{"formula": "rhombohedral InSe (0001) covered by Ta2C (0001), coincidence cell 2", "xc": "r2SCAN+rVV10 with HSE06 band edges", "remark": "this method failed a lab check: a barrier's change between two metals on one substrate", "n-type barrier height [eV]": 0.757, "p-type barrier height [eV]": 0.367}
{"formula": "TiAl(101) on SrF2(111) (fluorite structure)", "xc": "r2SCAN+rVV10 with HSE06 band edges", "n-type barrier height [eV]": 2.86}
{"formula": "PbZrO3 (001) covered by PrCd (100)", "xc": "r2SCAN+rVV10 with HSE06 band edges", "remark": "this method failed a lab check: a barrier's change between two metals on one substrate; 4f levels left out", "n-type barrier height [eV]": 0.258, "p-type barrier height [eV]": 3.28}
{"formula": "Ir/CdS (10-10) interface", "xc": "r2SCAN with HSE06 band edges", "remark": "this method failed a lab check: a barrier's change between two contacts on one III–V crystal; this method failed a lab check: a barrier's change between two nitrides or other such compounds on Si or Ge", "n-type barrier height [eV]": -0.0806, "p-type barrier height [eV]": 2.24}
{"formula": "Au (111)–wurtzite-structured BeO (10−10) interface", "xc": "r2SCAN+rVV10 with HSE06 band edges", "n-type barrier height [eV]": 5.77}
{"formula": "Re (10-10)–1L-MoTe2 interface", "xc": "r2SCAN+rVV10 with HSE06 band edges", "remark": "this method failed a lab check: a barrier's change between two contacts, against spectra", "n-type barrier height [eV]": 0.719, "p-type barrier height [eV]": 0.657}
{"formula": "Fm-3m Ca(110) on P-4m2 InGaP2(112) [zincblende (110)]", "xc": "r2SCAN+rVV10 with HSE06 band edges", "remark": "this method failed a lab check: a barrier's change between two metals on one substrate", "n-type barrier height [eV]": 0.603, "p-type barrier height [eV]": 1.18}
{"formula": "Pt2Si/InGaP2 (001) interface", "xc": "r2SCAN with HSE06 band edges", "remark": "this method failed a lab check: a barrier's change between two contacts on one III–V crystal; this method failed a lab check: a barrier's change between two nitrides or other such compounds on Si or Ge", "n-type barrier height [eV]": 1.22, "p-type barrier height [eV]": 0.509}
{"formula": "Fm-3m TiC(100) on Fm-3m MgO(100)", "xc": "r2SCAN+rVV10 with HSE06 band edges", "remark": "this method failed a lab check: a barrier's change between two metals on one substrate", "n-type barrier height [eV]": 3.27, "p-type barrier height [eV]": 3.43}
{"formula": "P3121 IrGe4(0001) on P3221 SiO2(10-10)", "xc": "r2SCAN+rVV10 with HSE06 band edges", "remark": "this method failed a lab check: a barrier's change between two metals on one substrate", "n-type barrier height [eV]": 3.81, "p-type barrier height [eV]": 4.06}
{"formula": "BaSrTi2O6 (100) [perovskite (110)] covered by Pt (110), coincidence cell 2", "xc": "r2SCAN+rVV10 with HSE06 band edges", "remark": "this method failed a lab check: a barrier's change between two metals on one substrate", "n-type barrier height [eV]": 0.615, "p-type barrier height [eV]": 2.69}
{"formula": "Gd2Ti2O7 (110) covered by Ag (110)", "xc": "r2SCAN+rVV10 with HSE06 band edges", "remark": "this method failed a lab check: a barrier's change between two metals on one substrate; 4f levels left out", "n-type barrier height [eV]": 0.914, "p-type barrier height [eV]": 3.58}